Within r²SCAN+rVV10, Na substituting for Pb at the head-to-tail 90° (101) domain wall in tetragonal PbTiO₃ (charge -1, defect at (0, 0, 0) of the non-polar parent's cell, one defect per 89 Å² of wall) (remark: not checked against measurements; a lower bound) is found to have a pristine-wall migration barrier for the same area of wall of 0.043 eV. Interstitial nitrogen diffusion in cubic AlRh in No. 221 (under 1 bar each of NH3 and H2, as if the solution stayed dilute and no compound formed) was studied in RPBE + harmonic transition-state theory on rescaled r²SCAN geometries and vibrations (remark: not checked against measurements), where its log10 P (permeability in atoms/m/s, T = 100 °C) equals -26.1, its log10 P (permeability in atoms/m/s, T = 400 °C) equals -3.9 and its log10 P (permeability in atoms/m/s, T = 800 °C) equals 6.6. Silicon-site nickel (Ni(Si)) in 4H-SiC (4H polytype, charge 0, spin 1, on the hexagonal site of Si, about Cs symmetry, nucleus: Ni with 4 C at 1.95 to 1.97 Å, part of the defect and with the most spin) was studied in PBEsol on HSE06 geometries (remark: not checked against measurements), where its eQV_zz/h for ⁶¹Ni equals 31.0 MHz. Within ωB97M-V//r²SCAN+rVV10, the reaction La* + 3 F* + 2 HBr(g) → La vacancy + LaFBr2(g) + 2 HF(g) at a top La atom (originally bonded to 9 F) on LaF₃(0001) (1.33 nm² cell) (remark: r2SCAN+rVV10 missed its lab check on which materials etch) is found to have a net reaction energy per atom removed of 6.41 eV. Si at the Σ11 (113)[11̄0] STGB in fcc Al (substituting for Al, 7.56 solute atoms per nm²) was studied in r²SCAN, where its closest Si-Al approach equals 2.58 angstrom, its nearest-neighbour Si–Si spacing (minimum) equals 2.82 angstrom and its normal expansion relative to the clean grain boundary equals -0.17 angstrom. The (001) surface of Rh2Si in Pnma (outer planes as cut: Rh/Rh/Si/Rh at depths of 0.0/0.8/1.5/1.7 Å, axes: 5.5 × 3.9 × 7.4 Å) was studied in rev-vdW-DF2 (remark: not checked against measurements), where its work function Φ equals 4.97 eV. Within r²SCAN with spin–orbit coupling + Boltzmann transport with a constant mean free path, orthorhombic CoReB in No. 62 (r2SCAN structure, axes b < a < c) (remark: the same calculation in r2SCAN missed its lab check; so anisotropic that a polycrystal's value can lie far from the mean) is found to have a Hall carrier density at 295 K from the absolute value of the average Hall coefficient of 3.47 ×10²² cm⁻³ and a Hall-effect mobility at 295 K per nm of carrier mean free path of 1.14 cm²/(V s). Within DD-PBE0 on HSE06 geometries, a vacancy of N next to interstitial H in wurtzite AlN in P63mc (charge +1, spin 1/2, about C1 symmetry, nucleus: Al with 1 H at 1.79 Å and 3 N at 1.84 to 1.85 Å, 3.43 Å from the atom with the most spin) (remark: this charge is never the stable one; the isotropic part lacks core polarization) is found to have an isotropic hyperfine parameter a for ²⁷Al of 30.5 MHz and a ²⁷Al anisotropic hyperfine constant b (A∥ = a + 2b) of 4.09 MHz. An H atom (of a hydroxyl; nearest O at 0.976 and 2.73 Å; its O has Zn at 1.96 Å (which has 4 O), In at 2.08 Å (5 O)) at interstitial H (charge -1; as a hydroxyl; nearest metals Zn at 2.4 Å, Zn at 2.4 Å, In at 2.5 Å, In at 2.6 Å and Zn at 3.4 Å) in a-In-Zn-O (cation ratio In:Zn = 1:3) was studied in r²SCAN (remark: such values missed their lab check, which had only other elements; a learned potential made the glass; it may ionize in a larger cell; metals trap two of the electrons, and in HSE06 such forms are almost never as stable as charge +1), where its nuclear quadrupole coupling constant C_Q of ²H equals 0.268 MHz and its quadrupole asymmetry parameter η equals 0.08. an adlayer of atomic Mo on Mo/N-terminated β-Mo2N(001) (1.08 nm² cell) was studied in optB88-vdW//rev-vdW-DF2 (remark: not checked against measurements; at best metastable in rev-vdW-DF2), where its integral formation energy per adsorbate at 20.4 nm⁻², Mo(s) reference equals 0.51 eV. A Si atom (bonded to 3 O at 1.65 to 1.67 Å and 1 Si at 2.63 Å; 1.4 Å from the defect's centre; 1.8 Å into the amorphous SiO2 from the interface) at an O vacancy (charge 0; 2.7 Å into the amorphous SiO2 from the interface) in a stack of SiO₂/Si₃N₄ interface was studied in PBEsol ΔSCF on HSE06 geometries (remark: atoms' shifts narrowly missed their lab check; one small model of the interface; the frozen core made Si's shifts 12% too large in test molecules; includes this model's interface dipole), where its Si 2p XPS peak shift toward higher binding energy from the average position inside the amorphous Si₃N₄ before the defect is introduced equals 1.10 eV, its ΔE_init(Si 2p) relative to the mean binding energy inside defect-free a-Si₃N₄ equals 0.89 eV and its core-hole screening part of the silicon 2p XPS peak shift from the mean position inside the defect-free amorphous Si₃N₄ layer equals 0.21 eV. the 180° domain wall on (100) in polar orthorhombic (Pca21) Hf0.5Zr0.5O2 (with the tetragonal pattern reversed and the polar layers in register, cations ordered in planes that alternate along b) was studied in r²SCAN+rVV10 (remark: not checked against measurements), where its domain wall energy density equals 235.6 mJ/m², its domain-wall propagation barrier for one step of the whole wall, O crossing the cation plane equals 55.6 mJ/m², its field that removes the barrier for the whole wall to move at 0 K (with oxygen crossing the cation plane) equals 2.9 MV/cm, its ΔP_wall, oxygen crossing the cation plane equals 134.1 μC/cm2 and its dilation across the domain wall equals -6 pm. gaseous SbH2(OMe) (name: dihydrido(methoxo)antimony) was studied in binary-encounter-Bethe (BEB) theory on Hartree-Fock orbitals with an ωB97M-V threshold (remark: not checked against measurements), where its maximum total ionisation cross section by electron impact equals 9.25 Å² and its electron energy at the ionization cross section maximum equals 70 eV. the aqueous conversion of [Co(C4H4O6)(H2O)4]⁺ (octahedral, singlet, ligand bound by 1 alcohol O and 1 carboxyl O, protonated at alcohol O and carboxyl O) to [Co(C4H4O6)(H2O)3]⁺ (octahedral, singlet, ligand bound by 1 alcohol OH and 2 carboxyl O, protonated at alcohol O and coordinated alcohol O) (balanced by liquid water; ligand, in any protonation state: L-tartrate) was studied in LC-ωPBE-D3(BJ)/SMD//B3LYP-D4 with no outer waters (remark: not checked against measurements), where its change in standard Gibbs free energy at 25 °C equals 10.1 kJ mol⁻¹. Within r²SCAN, antipolar Pbca-Hf₀.₅Zr₀.₅O₂ with 3.12% of the host cations replaced by magnesium and 1.56% of the oxygen sites left vacant to compensate (clamped to the polar phase's (111) plane at -1% biaxial strain, in its own lowest orientation, one quasi-random Zr16Hf15MgO63 cell) (remark: not checked against measurements) is found to have a shortest cell edge in the pseudocubic setting of 5.017 angstrom, an intermediate edge length of the pseudocubic cell of 5.073 angstrom and a long-axis lattice parameter of the pseudocubic cell of 5.235 angstrom. Within r²SCAN, cleavage along a (111) plane decorated with Cu interstitials in cubic Si in No. 227 (1.95 Cu per nm² or 1 per 4 primitive cells of the plane, neutral cell, cut between atomic planes 2.36 Å apart) (remark: on a k-mesh that may miss the band edges) is found to have a calculated bandgap at a rigid opening displacement of 0.25 Å of 0.00 eV, a calculated bandgap at a rigid opening displacement of 0.45 Å of 0.00 eV, a calculated bandgap at a rigid opening displacement of 0.52 Å of 0.00 eV, a calculated bandgap at a rigid opening displacement of 0.65 Å of 0.00 eV, a calculated bandgap at a rigid opening displacement of 0.9 Å of 0.00 eV and a calculated bandgap at a rigid opening displacement of 1.4 Å of 0.00 eV. Gallium on a lattice site (Ga(Ge)) in alpha-Ge was studied in DD-RSH-CAM, where its nearest-neighbour distance d_NN of Ga (neighbour: Ge), charge -1 equals 2.43 angstrom and its Ga displacement from the ideal lattice site, charge state -1 equals 0.02 angstrom. one Ag atom on free-standing graphene with a 21.8° tilt boundary of pentagons and heptagons (where it lands, in a periodic sheet of 96 atoms) was studied in r²SCAN+rVV10, where its work function Φ from the vacuum level on the atom's side equals 4.26 eV. the splitting of adsorbed C2 into 2 adsorbed carbon atoms on the (0001) surface of cobalt was studied in rev-vdW-DF2 (remark: this method missed its lab check), where its activation barrier relative to the adsorbed reactant equals 1.45 eV. a cluster of 2 Re atoms on the bare (0001) surface of α-Al₂O₃ (lowest form found, unreacted with the surface) was studied in HSE06+D3(BJ)//r²SCAN+rVV10 (remark: the same calculation in r2SCAN+rVV10 missed its lab check; the program warned about an electronic state; the flat form isn't level), where its binding energy per atom relative to isolated adatoms (positive = bound) equals 1.65 eV, its detachment energy of one atom to an isolated adatom equals 3.31 eV and its average energy per atom needed to remove all atoms of the cluster from the surface to vacuum as free atoms equals 3.22 eV. Within r²SCAN with semicore states, an In atom (bonded to 6 O at 2.14 to 2.32 Å) in amorphous In-Zn oxide (In:Zn = 5:1) (defect-free, quenched sample 2) (remark: such values missed their lab check, which had only other elements; a learned potential made the glass) is found to have a ¹¹⁵In NQCC (C_Q) of -139 MHz. lone antimony atom on a free-standing one-layer GaS membrane with one missing S atom in the top face was studied in RPBE on r²SCAN+rVV10 geometries (remark: not checked against measurements; may not be converged), where its activation energy for passing through the sheet from above, starting from the landing site equals 3.32 eV and its crossing barrier from the lower face to the upper face, with the landed adatom as initial state equals 1.43 eV. Within CCSD(T)//PBE0-D3(BJ), the gas-phase reaction [BEt3]2 → 2 BEt3 (remark: not checked against measurements; the dimer is a loose pair) is found to have a dissociation enthalpy ΔH at 298 K of 18.6 kJ mol⁻¹. gaseous O (name: oxygen atom) was studied in ωB97M-V//ωB97X-D3(BJ) (remark: not checked against measurements), where its AEA equals 1.47 eV.